DFT results

orthorhombic Co₅Ru₃Si₂Ge₂ (Pmm2, no. 25) by PET-OMat-S (machine-learned potential) (remark: without LO-TO splitting) → highest zone-center phonon 418 cm⁻¹